{"compound": "SnZn2HgS4", "space_group": "P-42m, No. 111", "method": "DFT (LDA)", "remark": "doubtful: the cell and its end members may not have kept one structure", "ΔE_mix vs. P-43m SnHg3S4 and P-43m SnZn3S4 [meV atom⁻¹]": -8.881}